{"compound": "AgBC4N4", "space_group": "No. 215", "system": "Ga atom occupying a N lattice site (GaN), sublattice concentration 1/16", "method": "DFT (LDA)", "total magnetization of the cell [Bohr magnetons]": 2, "largest atomic spin magnetic moment [Bohr magnetons]": 1.618}
{"compound": "Ag2Al2S3Te", "space_group": "C2", "system": "As substituting for S (site 1 of 2), 1 in 12", "method": "DFT-PBEsol", "remark": "doubtful", "total magnetization of the cell [Bohr magnetons]": 0.333, "largest atomic spin magnetic moment [Bohr magnetons]": 0.081}
{"compound": "L12 Fe3Ge", "system": "Pd atom occupying a Ge lattice site (PdGe), sublattice concentration 1/8", "method": "BLYP", "remark": "doubtful", "total magnetization of the cell [Bohr magnetons]": 53.41}
{"compound": "Mg3Nb6O11 (magnesium niobium oxide)", "space_group": "No. 164", "system": "Er atom occupying a Nb lattice site (ErNb), sublattice concentration 1/12", "method": "DFT-HSE06", "remark": "doubtful", "total magnetization of the cell [Bohr magnetons]": 2, "largest atomic spin magnetic moment [Bohr magnetons]": 2.928}
{"compound": "Y3NbO7 (yttrium niobium oxide)", "space_group": "No. 20", "system": "neutral Y vacancy (VY) (7-fold site), 44-atom supercell", "method": "DFT-PBEsol", "total magnetization of the cell [Bohr magnetons]": 3, "largest atomic spin magnetic moment [Bohr magnetons]": 0.666}
{"compound": "Mg2TeO5", "space_group": "C2/c", "system": "neutral Mg-on-Te antisite, 48-atom cell", "method": "DFT-PBEsol", "total magnetization of the cell [Bohr magnetons]": 4, "largest atomic spin magnetic moment [Bohr magnetons]": 0.687}
{"compound": "Ga7P2As3Sb2", "space_group": "No. 1", "system": "Cd atom occupying a Ga lattice site (CdGa) (site 7 of 7), sublattice concentration 1/14", "method": "DFT-PBEsol", "remark": "doubtful", "total magnetization of the cell [Bohr magnetons]": 0.189, "largest atomic spin magnetic moment [Bohr magnetons]": 0.034}
{"compound": "SrClBr", "space_group": "No. 6", "system": "neutral Br vacancy (VBr) (3-fold site), 24-atom supercell", "method": "WC", "remark": "doubtful: a missing or small moment may come from starting with too little spin, or none", "total magnetization of the cell [Bohr magnetons]": 0.000, "largest atomic spin magnetic moment [Bohr magnetons]": 0.000}
{"compound": "ordered In1.5Al0.5Se3", "space_group": "No. 8", "system": "Zr atom occupying an In lattice site (ZrIn) (4-fold site), sublattice concentration 1/12", "method": "HSE06+D3(BJ)", "remark": "doubtful", "total magnetization of the cell [Bohr magnetons]": 0.000, "largest atomic spin magnetic moment [Bohr magnetons]": 0.000}
{"compound": "Zn2PN3", "space_group": "No. 36", "system": "Ni atom occupying a P lattice site (NiP), 12.5% Ni doping", "method": "r2SCAN+rVV10", "total magnetization of the cell [Bohr magnetons]": 1, "largest atomic spin magnetic moment [Bohr magnetons]": 0.602}
{"compound": "ZnHfN2 (zinc hafnium nitride)", "space_group": "No. 156", "system": "Si atom occupying a N lattice site (SiN) (6-fold site), sublattice concentration 1/18", "method": "r2SCAN+D3(BJ)", "total magnetization of the cell [Bohr magnetons]": 1, "largest atomic spin magnetic moment [Bohr magnetons]": 0.203}
{"compound": "zinc-blende GaN", "space_group": "F-43m", "system": "Se substituting for Ga, 1 in 16", "method": "DFT-r2SCAN", "total magnetization of the cell [Bohr magnetons]": 1, "largest atomic spin magnetic moment [Bohr magnetons]": 0.426}
{"compound": "ordered CuIn0.5Al0.5O2", "space_group": "No. 12", "system": "neutral In vacancy (VIn), 32-atom supercell", "method": "DFT-PBEsol", "total magnetization of the cell [Bohr magnetons]": 3, "largest atomic spin magnetic moment [Bohr magnetons]": 0.280}
{"compound": "Ag2BeSiTe4", "space_group": "No. 82", "system": "Fe atom occupying a Si lattice site (FeSi), sublattice concentration 1/4", "method": "DFT-PBEsol", "total magnetization of the cell [Bohr magnetons]": 4, "largest atomic spin magnetic moment [Bohr magnetons]": 3.068}
{"compound": "wurtzite-derived Mg2PN3", "system": "In atom occupying a P lattice site (InP), sublattice concentration 1/8", "method": "DFT-r2SCAN", "total magnetization of the cell [Bohr magnetons]": 2, "largest atomic spin magnetic moment [Bohr magnetons]": 0.523}
{"compound": "In2S3 (indium sulfide)", "system": "As atom occupying a S lattice site (AsS) (site 3 of 3) in a sheet, sublattice concentration 1/12", "method": "DFT-PBEsol", "total magnetization of the cell [Bohr magnetons]": 1, "largest atomic spin magnetic moment [Bohr magnetons]": 0.434}
{"compound": "In2Al3PSb4", "space_group": "Imm2", "system": "Sn substituting for Sb (site 2 of 4), 1 in 20", "method": "optB88-vdW", "remark": "doubtful", "total magnetization of the cell [Bohr magnetons]": 0.026, "largest atomic spin magnetic moment [Bohr magnetons]": 0.004}
{"compound": "Ga6Se5S", "space_group": "No. 156", "system": "neutral Ga vacancy (VGa) (site 6 of 6), 36-atom supercell", "method": "rVV10", "remark": "doubtful", "total magnetization of the cell [Bohr magnetons]": 0.096, "largest atomic spin magnetic moment [Bohr magnetons]": 0.006}
{"compound": "ZnGa2O4", "space_group": "I41/amd", "system": "Mo substituting for Zn, 1 in 4", "method": "DFT-r2SCAN", "remark": "doubtful: the moment doesn't fit the electron count, so bands are partly filled on this k-mesh", "total magnetization of the cell [Bohr magnetons]": 3.708, "largest atomic spin magnetic moment [Bohr magnetons]": 2.904}
{"compound": "NiVO4", "space_group": "Imma", "system": "W substituting for V, 1 in 6", "method": "M08-HX", "total magnetization of the cell [Bohr magnetons]": 7, "largest atomic spin magnetic moment [Bohr magnetons]": 1.523}
{"compound": "MgTe (magnesium telluride)", "space_group": "No. 216", "system": "Br atom occupying a Te lattice site (BrTe), sublattice concentration 1/27", "method": "PBEsol+D3(BJ)", "remark": "doubtful", "total magnetization of the cell [Bohr magnetons]": 0.399, "largest atomic spin magnetic moment [Bohr magnetons]": 0.009}
{"compound": "fergusonite NbLuO4", "space_group": "No. 15", "system": "Na atom occupying a Nb lattice site (NaNb), sublattice concentration 1/4", "method": "mTASK", "total magnetization of the cell [Bohr magnetons]": 4, "largest atomic spin magnetic moment [Bohr magnetons]": 0.759}
{"compound": "Zn2TiO4 (zinc titanium oxide)", "space_group": "No. 227", "system": "neutral Zn vacancy (VZn), 28-atom supercell", "method": "MS-B86bl", "total magnetization of the cell [Bohr magnetons]": 1.998, "largest atomic spin magnetic moment [Bohr magnetons]": 0.132}
{"compound": "ordered In0.2Ga0.8N", "space_group": "No. 8", "system": "neutral Ga vacancy (VGa) (site 3 of 4), 30-atom supercell", "method": "DFT-r2SCAN", "total magnetization of the cell [Bohr magnetons]": 3, "largest atomic spin magnetic moment [Bohr magnetons]": 0.623}